Fe3Co2Pt (#164)
functional: vdW-DF2
net magnetic moment: 2.09 μB/atom

AgCrSeTe (R3m), at 4 GPa
functional: DFT (LDA)
net magnetic moment: 0.74 μB/atom

Sr3Ni2O6 (#167)
functional: DFT-r2SCAN
net magnetic moment: 0.18 μB/atom

CoPt2Ni (#47), (001) in-plane biaxial strain of -4.5%
functional: DFT-PBEsol
net magnetic moment: 0.76 μB/atom